Computed values

Q: What does PBE0-D3(BJ)//ωB97X-D3(BJ) give for the gas-phase reaction SiF4 + (CH3)3CNH2 → SiF3NHC(CH3)3 + HF?
A: The H(products) − H(reactants) at 298 K is 56.5 kJ mol⁻¹.

Task: estimate the PBE0-D3(BJ)//ωB97X-D3(BJ) result for the gas-phase ligand exchange MoH2(EtCp)2 + Zn(C2H5)2 → MoH(C2H5)(EtCp)2 + ZnH(C2H5) (remark: not checked against measurements).
Answer: H(products) − H(reactants) at 298 K 51.1 kJ mol⁻¹

Task: estimate the ωB97M-V//ωB97X-D3(BJ) result for the gas-phase reaction TiBr4 + CH3CH2OH → Ti(CH3CH2O)Br3 + HBr (remark: this method missed its lab check on transition metals' reaction enthalpies).
Answer: H(products) − H(reactants) at 298 K -29.0 kJ mol⁻¹, reaction Gibbs energy ΔrG at 100 °C and 1 bar -28.9 kJ mol⁻¹, reaction Gibbs energy ΔrG at 200 °C and 1 bar -28.4 kJ mol⁻¹, reaction Gibbs energy ΔrG at 300 °C and 1 bar -27.9 kJ mol⁻¹ and reaction Gibbs energy ΔrG at 400 °C and 1 bar -27.4 kJ mol⁻¹

Task: estimate the PW6B95-D3(BJ)//ωB97X-D3(BJ) result for the gas-phase insertion TiCpCl3 + SiF2 → Ti(SiClF2)CpCl2 (remark: the same calculation in ωB97M-V missed its lab check on transition metals' reaction enthalpies).
Answer: H(products) − H(reactants) at 298 K -107.5 kJ mol⁻¹

Task: estimate the r2SCAN-D4//ωB97X-D3(BJ) result for the gas-phase protolysis SiCl4 + CH3C(O)OH → SiCl3OC(CH3)(O) + HCl.
Answer: H(products) − H(reactants) at 298 K -0.9 kJ mol⁻¹

Task: estimate the ωB97M-V//ωB97X-D3(BJ) result for the ligand-exchange pathway from Ti(CH3)Cl3 + SiH2Cl2 to TiHCl3 + SiHCl2CH3 in the gas phase (remark: not checked against measurements).
Answer: H(products) − H(reactants) at 298 K -2.2 kJ mol⁻¹, reaction Gibbs energy ΔrG at 100 °C and 1 bar -3.9 kJ mol⁻¹, reaction Gibbs energy ΔrG at 200 °C and 1 bar -4.4 kJ mol⁻¹, reaction Gibbs energy ΔrG at 300 °C and 1 bar -4.8 kJ mol⁻¹ and reaction Gibbs energy ΔrG at 400 °C and 1 bar -5.2 kJ mol⁻¹

Task: estimate the ωB97M-V//ωB97X-D3(BJ) result for the ligand-exchange pathway from GeH2Cl2 + AlH3 to GeH3Cl + AlH2Cl in the gas phase (remark: not checked against measurements).
Answer: H(products) − H(reactants) at 298 K -93.8 kJ mol⁻¹, reaction Gibbs energy ΔrG at 100 °C and 1 bar -97.2 kJ mol⁻¹, reaction Gibbs energy ΔrG at 200 °C and 1 bar -98.1 kJ mol⁻¹, reaction Gibbs energy ΔrG at 300 °C and 1 bar -98.9 kJ mol⁻¹ and reaction Gibbs energy ΔrG at 400 °C and 1 bar -99.8 kJ mol⁻¹

Q: What does ωB97M-V//ωB97X-D3(BJ) give for the formation of Ga(GeH2F)F2 from GaF3 and GeH2 via gas-phase insertion?
A: The H(products) − H(reactants) at 298 K is -185.0 kJ mol⁻¹, the reaction Gibbs energy ΔrG at 100 °C and 1 bar is -132.9 kJ mol⁻¹, the reaction Gibbs energy ΔrG at 200 °C and 1 bar is -118.3 kJ mol⁻¹, the reaction Gibbs energy ΔrG at 300 °C and 1 bar is -103.7 kJ mol⁻¹ and the reaction Gibbs energy ΔrG at 400 °C and 1 bar is -89.2 kJ mol⁻¹.

Task: estimate the CCSD(T)//ωB97X-D3(BJ) result for the ligand-exchange pathway from NbH2F3 + BH3 to NbH3F2 + BH2F in the gas phase (remark: not checked against measurements).
Answer: H(products) − H(reactants) at 298 K -30.5 kJ mol⁻¹

Q: What does r2SCAN-D4//ωB97X-D3(BJ) give for the gas-phase protolysis TaH2Cp2(OH) + H2O → TaHCp2(OH)2 + H2 (remark: the same calculation in ωB97M-V missed its lab check on transition metals' reaction enthalpies)?
A: The H(products) − H(reactants) at 298 K is -60.6 kJ mol⁻¹.

Task: estimate the ωB97M-V//ωB97X-D3(BJ) result for the formation of Ir(SiHCl2)(CO)4 from IrH(CO)4 and SiCl2 via gas-phase insertion (remark: this method missed its lab check on transition metals' reaction enthalpies).
Answer: H(products) − H(reactants) at 298 K -180.0 kJ mol⁻¹, reaction Gibbs energy ΔrG at 100 °C and 1 bar -114.0 kJ mol⁻¹, reaction Gibbs energy ΔrG at 200 °C and 1 bar -95.4 kJ mol⁻¹, reaction Gibbs energy ΔrG at 300 °C and 1 bar -76.8 kJ mol⁻¹ and reaction Gibbs energy ΔrG at 400 °C and 1 bar -58.3 kJ mol⁻¹

Task: estimate the r2SCAN-D4//ωB97X-D3(BJ) result for the gas-phase insertion PtCl2(CO)2 + GeH2 → Pt(GeH2Cl)Cl(CO)2 (remark: the same calculation in ωB97M-V missed its lab check on transition metals' reaction enthalpies).
Answer: H(products) − H(reactants) at 298 K -272.1 kJ mol⁻¹

Task: estimate the CCSD(T)//ωB97X-D3(BJ) result for the gas-phase reaction In(CH3)3 + HBr → In(CH3)2Br + CH4.
Answer: H(products) − H(reactants) at 298 K -177.5 kJ mol⁻¹

Task: estimate the PBE0-D3(BJ)//ωB97X-D3(BJ) result for the formation of RuH(PF3)4 and NH3 from RuH2(PF3)4 and NH2 via gas-phase abstraction (remark: the same calculation in ωB97M-V missed its lab check on transition metals' reaction enthalpies).
Answer: H(products) − H(reactants) at 298 K -128.3 kJ mol⁻¹

Task: estimate the PBE0-D3(BJ)//ωB97X-D3(BJ) result for the gas-phase reaction BBrI2 + HI → BI3 + HBr.
Answer: H(products) − H(reactants) at 298 K 12.6 kJ mol⁻¹

Task: estimate the ωB97M-V//ωB97X-D3(BJ) result for the gas-phase protolysis VCl4 + N2H4 → V(NH2NH)Cl3 + HCl (remark: this method missed its lab check on transition metals' reaction enthalpies).
Answer: H(products) − H(reactants) at 298 K -34.2 kJ mol⁻¹, reaction Gibbs energy ΔrG at 100 °C and 1 bar -31.3 kJ mol⁻¹, reaction Gibbs energy ΔrG at 200 °C and 1 bar -31.0 kJ mol⁻¹, reaction Gibbs energy ΔrG at 300 °C and 1 bar -30.9 kJ mol⁻¹ and reaction Gibbs energy ΔrG at 400 °C and 1 bar -31.1 kJ mol⁻¹